DFT results

- 3C-silicon carbide, complex formed by a boron dopant on a carbon site and an aluminum dopant on a silicon site (BC–AlSi), 3C polytype, charge -1, spin 1/2, about C3v symmetry, nucleus: Si with 4 C at 1.86 to 1.90 Å, 4.89 Å from the atom with the most spin, mean of 3 alike: PBEsol on HSE06 geometries net spin on the atom (in its Voronoi cell) 0.008 electrons
- monoclinic HfO2 (P21/c), F on O's site next to Si on Hf's site, charge 0, spin 1/2, on the O site with 3 Hf at a mean 2.08 Å, about C1 symmetry, nucleus: F with 2 Hf at 2.07 to 2.19 Å, part of the defect, 2.54 Å from the atom with the most spin: r2SCAN on HSE06 geometries net spin on the atom (in its Voronoi cell) 0.046 electrons
- cubic diamond (carbon), divacancy (V2) (VC–VC), charge -1, spin 1/2, about Cs symmetry, nucleus: C with 3 C at 1.50 Å, 2.64 Å from the atom with the most spin: r2SCAN on HSE06 geometries (remark: may be spin-contaminated) net spin on the atom (in its Voronoi cell) 0.392 electrons
- cubic yttrium oxide (Ia$\bar{3}$, cubic), complex formed by a hafnium dopant on an yttrium site and a hafnium dopant on an yttrium site (HfY–HfY), charge -1, spin 1/2, on the Y site with 6 O at a mean 2.28 Å and the Y site with 6 O at a mean 2.28 Å, about C1 symmetry, nucleus: Y with 6 O at 2.25 to 2.36 Å, 3.77 Å from the atom with the most spin: DD-PBE0 on HSE06 geometries net spin on the atom (in its Voronoi cell) 0.153 electrons
- monoclinic zirconia, complex formed by a titanium dopant on a zirconium site and a magnesium dopant on a zirconium site (TiZr–MgZr), charge -1, spin 1/2, about C1 symmetry, nucleus: O with 3 Zr at 2.06 to 2.22 Å, 2.62 Å from the atom with the most spin: r2SCAN on HSE06 geometries (remark: this charge is never the stable one) net spin on the atom (in its Voronoi cell) 0.085 electrons
- B1 magnesium oxide, cobalt dopant on a magnesium site (CoMg), charge +2, spin 1/2, about D3d symmetry, nucleus: Mg with 6 O at 2.07 to 2.13 Å, 2.99 Å from the atom with the most spin, mean of 12 alike: r2SCAN on HSE06 geometries net spin on the atom (in its Voronoi cell) 0.001 electrons
- hafnon (hafnium silicate), complex formed by an yttrium dopant on a hafnium site and a nitrogen dopant on an oxygen site (YHf–NO), charge 0, spin 1, about Cs symmetry, nucleus: Y with 7 O at 2.19 to 2.38 Å and 1 N at 2.68 Å, part of the defect, 2.68 Å from the atom with the most spin: DFT-HSE06 net spin on the atom (in its Voronoi cell) 0.013 electrons, net s spin on the atom (in its PAW sphere) -0.001 electrons, net p spin on the atom (in its PAW sphere) 0.007 electrons, net d spin on the atom (in its PAW sphere) 0.008 electrons, net f spin on the atom (in its PAW sphere) 0.003 electrons
- diamond-cubic germanium (Fd$\bar{3}$m, cubic), complex formed by silicon at a substitutional site and sulfur at a substitutional site (SiGe–SGe), at the measured lattice, charge +1, spin 1/2, about Cs symmetry, nucleus: Ge with 4 Ge at 2.44 to 2.45 Å, 3.92 Å from the atom with the most spin: PBEsol on HSE06 geometries net spin on the atom (in its Voronoi cell) 0.024 electrons
- tetragonal rutile tin dioxide, complex formed by an indium dopant on a tin site and an indium dopant on a tin site (InSn–InSn), charge -1, spin 1/2, about Cs symmetry, nucleus: Sn with 6 O at 2.01 to 2.12 Å, 2.12 Å from the atom with the most spin: PBEsol on HSE06 geometries net spin on the atom (in its Voronoi cell) -0.005 electrons
- silicon-I, complex formed by tellurium at a substitutional site and germanium at a substitutional site (TeSi–GeSi), charge +1, spin 1/2, about C3v symmetry, nucleus: Si with 4 Si at 2.35 to 2.36 Å, 8.17 Å from the atom with the most spin, mean of 6 alike: DFT-HSE06 (remark: probably depends on the cell's size; sensitive to the k-mesh) net spin on the atom (in its Voronoi cell) 0.005 electrons, net s spin on the atom (in its PAW sphere) 0.002 electrons, net p spin on the atom (in its PAW sphere) 0.001 electrons
- w-aluminum nitride, complex formed by a carbon dopant on a nitrogen site and a boron dopant on an aluminum site (CN–BAl), charge +2, spin 1/2, about Cs symmetry, nucleus: Al with 4 N at 1.88 to 1.93 Å, 4.97 Å from the atom with the most spin, mean of 2 alike: DD-PBE0 on HSE06 geometries net spin on the atom (in its Voronoi cell) 0.002 electrons
- tetragonal SrTiO3 (I4/mcm), vanadium (V, which isn't a vacancy) on Ti's site, charge -1, spin 1, about C1 symmetry, nucleus: Ti with 6 O at 1.85 to 2.04 Å, 3.87 Å from the atom with the most spin: r2SCAN on HSE06 geometries (remark: some of the distortion may be the host's own) net spin on the atom (in its Voronoi cell) 0.051 electrons